Within r2SCAN+rVV10, the gallium hafnium chloride GaHfCl5 [C2/c] is found to have a volume of 28 A^3/atom.
Within r²SCAN, intermetallic Sr3RhZn [Pmmn] is found to have a volume of 33 A^3/atom.
Within r²SCAN, intermetallic Mg5RhAu [P4/mmm] is found to have a volume of 19 A^3/atom.
Ca2Au15Sn2 [R-3m] was studied in r²SCAN, where its volume equals 20 A^3/atom.